Simulation summary

| formula | symmetry | system | theory | result |
|---|---|---|---|---|
| Ga2AlP2As | P-3m1 | 6 GPa | PBEsol | lattice parameter a 3.534 angstrom; unit cell dimension c 8.943 angstrom; density 5.206 g/cm^3; average nearest-neighbor distance ⟨dNN⟩ 2.502 angstrom; shortest bond length from Ga to its first coordination sphere 2.476 angstrom; longest Ga–neighbour distance in the first coordination sphere 2.618 angstrom |
| LuInSe2 | R3m | -1% biaxial strain in the (0001) plane | HSE06 | lattice parameter a 4.011 angstrom; unit cell dimension c 23.70 angstrom; density 6.753 g/cm^3; average nearest-neighbor distance ⟨dNN⟩ 2.928 angstrom; shortest bond length from In to its first coordination sphere 3.266 angstrom; longest In–neighbour distance in the first coordination sphere 3.332 angstrom |